Simulation summary

| crystal | symmetry | case | method | remark | result |
|---|---|---|---|---|---|
| bond-cleaving attack of F⁻ in water on the Ge–N bond of Ge(OH)3-NHGe(OH)3 (a model cluster for an oxidized Ge nitride surface) | - | explicit solvation by 3 further H2O, 1 mol dm⁻³ etchant, by an associative mechanism | ωB97M-V/C-PCM//B3LYP-D4 | this method missed its lab check | Gibbs energy of activation at 25 °C taken as the largest increase from the reactants or any preceding minimum 48.7 kJ/mol; log10 of the Eyring rate constant per bond (s⁻¹) at 25 °C and 1 M etchant 4.3 |
| second transition state in the aqueous cleavage of the Si-N bond of Si(NH2)-NH at a corner of the cage Si4(NH)6, whose other corners bear H (a cluster model of silicon nitride) by water (helped by H3PO4) | - | 3 further explicit waters, etchant at 1 mol/L, associative path; at this point: Si-N breaks and H transfer | B3LYP-D4/C-PCM | - | Si–N distance to the leaving group 2.329 angstrom; absolute value of the imaginary frequency 117 1/cm |
| the reaction NO* → N* + O* on Si-terminated PtSi(011) (axes b < a < c) | - | - | harmonic transition-state theory on rev-vdW-DF2 | this method missed its lab check on barriers; the surface itself rearranges | base-10 logarithm of the per-site reverse rate constant in s⁻¹ at 300 °C and unit coverages -4.9 |
| pair of neutral Cr and Ba atoms in vacuum | - | lowest electronic state found, relative to the separated-atom limit | scalar-relativistic r2SCAN | not checked against measurements | interatomic potential energy U(r) at r = 0.3 Å 8315.8 eV; interatomic potential energy U(r) at r = 0.35 Å 5621.6 eV; interatomic potential energy U(r) at r = 0.4 Å 3958.9 eV; interatomic potential energy U(r) at r = 0.45 Å 2843.7 eV; interatomic potential energy U(r) at r = 0.5 Å 2041.3 eV; interatomic potential energy U(r) at r = 0.6 Å 1099.1 eV |
| intermediate in the aqueous cleavage of the Si-N bond of Si(NHSiH3)2(OH)-NHSiH3 (a cluster model of silicon nitride) by H2F3⁻ | - | 3 further explicit waters, etchant at 1 mol/L, associative path; at this point: adduct | ωB97M-V/SMD//B3LYP-D4 | - | Wiberg bond index of the Si–N bond to the leaving group 0.44; net atomic charge of the silicon centre from intrinsic atomic orbitals 1.78 e; net atomic charge of the leaving N from IAO population analysis -0.95 e; WBI of the newly formed Si–F bond 0.45 |
| amorphous In-Ga oxide (In:Ga = 1:2) | - | O atom (bonded to 1 In and 2 Ga; 2.98 Å from the defect) at an O vacancy holding one H (charge +1; as H on metal; the missing O was bonded to 1 In and 2 Ga; nearest metals Ga at 1.9 Å, Ga at 2.0 Å, In at 2.3 Å, In at 3.3 Å and Ga at 3.5 Å) | r2SCAN | such values missed their lab check; a learned potential made the glass | NQCC C_Q for ¹⁷O 4.39 MHz; quadrupolar asymmetry parameter ηQ 0.76 |
| protolytic elimination of CH3CHCH2 from Rh(CH2CHCH2)3 + CH3OH to form Rh(CH2CHCH2)2(CH3O) in the gas phase | - | - | ωB97X-D3(BJ) | - | ΔSr(T = 298 K, P = 1 bar) 28.5 J/(mol K); zero-point energy correction to the reaction enthalpy -5.1 kJ/mol |
| clean GaN(10-10) surface | - | etch step *NH2 + *NH → *N + NH3(g) (NH3 forming from NH2 and a neighbouring NH; once the site has reacted with 3 HCl), periodic slab with a lateral area of 0.99 nm² | r2SCAN+rVV10 | not checked against measurements; the initial surface may have a lower form | reaction energy E_rxn with the separated products as the final state 4.16 eV; reaction energy (to the adsorbed products, before desorption) 2.61 eV |
| H-terminated Si(111) with one H per top-layer Si atom | - | etch step (*Si)SiCl3 + HF(g) → *SiH + SiCl3F(g) (HF breaking the last Si-Si back bond), lateral cell area of 1.15 nm² | r2SCAN+rVV10 | - | Si-F separation at the saddle point (bond formed in the reaction) 1.86 angstrom; Si-H separation at the saddle point (bond formed in the reaction) 1.76 angstrom; F-H separation at the saddle point (bond broken in the reaction) 1.23 angstrom; Si···Si separation in the transition state, a bond that is broken 2.65 angstrom; lower-bound estimate of the imaginary harmonic frequency at the transition state 965 1/cm |
| rock salt-type AlN:Zn,Si (25% Zn, 25% Si, relative to all cations) | - | no applied stress, one SQS realization with cell contents Al24Zn12Si12N48 | PBEsol | the same calculation in r2SCAN+rVV10 missed its lab check | ΔE relative to wurtzite 468.9 meV per formula unit |
| monoclinic hafnium oxide | P21/c, #14 | H in an interstitial position complexed with H in an interstitial position, total magnetic moment 0 μB for q = +2 and 1 μB for q = +1 | DD-r2SCAN | one charge is never the lowest (negative U); the pair isn't bound at some charges; the host also self-traps holes; such values missed their lab check | vertical photoluminescence energy for hole capture at charge +1 4.75 eV |
| the gas-phase dissociative electron attachment e⁻ + GaFCl2 → GaFCl⁻ + Cl | - | - | r2SCAN-D4//ωB97X-D3(BJ) | not checked against measurements | thermodynamic threshold (T = 0 K) 1.20 eV |
| gas-phase reaction MoO2Br2 + cyclo[NHSiH2NHSiH2] → MoO2(cyclo[NSiH2NHSiH2])Br + HBr | - | second reactant: a molecular model of a silazane ring of two Si; surface modeled: silicon nitride | ωB97X-D3(BJ) | a structure keeps a stray imaginary mode | activation entropy at 298 K and 1 bar relative to the separated reactants on the singlet surface -165.5 J/(mol K); zero-point energy correction to the activation enthalpy from separated reactants (singlet pathway) -11.0 kJ/mol |
| potarite (PdHg) | - | after r2SCAN structural relaxation | LAK + Boltzmann transport with a constant relaxation time | the same calculation in r2SCAN missed its lab check on Hall coefficients for a constant mean free path | low-field ordinary Hall constant at 295 K for a field applied along the a direction (positive if hole-like) -0.821 ×10⁻¹⁰ m³/C; low-field ordinary Hall coefficient RH at 295 K for B ∥ c 0.891 ×10⁻¹⁰ m³/C; ordinary ⟨RH⟩ (295 K, B → 0, orientation average) -0.250 ×10⁻¹⁰ m³/C |
| an extra Co atom in amorphous SiO2 | - | charge +3, Fermi level at mid-gap, mean over cells' lowest sites | HSE06 on r2SCAN geometries | not checked against measurements; a learned potential made the glass; charge or spin leaves the guest in some cells; an electronic state is unsure | solution energy with a gas-phase Co atom as reference 3.62 eV |
| MgZn2-type CsNa2 | - | after r2SCAN structural relaxation | PBEsol | - | (ρ₀λ)_a, constant mean free path 34.3 ×10⁻¹⁶ Ω m²; resistivity–mean free path product for transport along c, constant-λ approximation 38.1 ×10⁻¹⁶ Ω m²; resistivity × mean free path (constant MFP, based on direction-averaged conductivity) 35.5 ×10⁻¹⁶ Ω m² |